Calculated properties

compound & theory & remark & per-path rate constant for hopping in the lowest-barrier direction at 400 °C [s⁻¹] \\
\hline
adsorbed Pt monomer on compressively strained Au(111) (1.5%, biaxial) & transition-state theory on PBEsol with r²SCAN+rVV10's prefactor & not checked against measurements; only a scale, as the barrier is under 3 kT & 2e+11 \\